compound	symmetry	case	functional	mean nearest-neighbour distance [Å]	film thickness t from the outermost nuclear positions [Å]	minimum atomic pair distance r_min [Å]
SnNiMn (11-20) surface	P63/mmc, No. 194	film thickness 6.5 Å	r²SCAN	2.604	4.779	2.458